First-principles data

| Formula | Space group | Functional | Formation energy [eV/atom] |
|---|---|---|---|
| SrCrNiP₂ | #119 | DFT-r2SCAN | -0.8 |
| Sr₃SSe₂ | #164 | DFT-PBEsol | -2.1 |